{"compound": "monoclinic IrPt2PdSi4", "space_group": "Pm", "method": "LDA", "E_f [eV/atom]": -0.72}
{"compound": "hexagonal CdZnSSe", "space_group": "P63mc", "method": "PBEsol", "E_f [eV/atom]": -0.65}
{"compound": "orthorhombic PdFe5B2", "space_group": "Immm", "system": "FM state", "method": "HSE06", "remark": "doubtful: it includes the strain energy of another functional's geometry", "E_f [eV/atom]": 0.09}
{"compound": "Ag3In2", "space_group": "P-3m1", "method": "r²SCAN", "E_f [eV/atom]": -0.03}
{"compound": "hexagonal Co12Ag3Pd", "space_group": "P-6m2", "method": "PBEsol", "E_f [eV/atom]": 0.22}
{"compound": "tetragonal FePt6Cu", "space_group": "I4/mmm", "method": "BEEF-vdW", "remark": "doubtful: it includes the strain energy of another functional's geometry", "E_f [eV/atom]": -0.11}
{"compound": "monoclinic MnAg2", "space_group": "C2/m", "method": "PBEsol", "E_f [eV/atom]": 0.25}
{"compound": "Y2IrZn", "space_group": "P4/mmm", "method": "PBEsol", "E_f [eV/atom]": -0.58}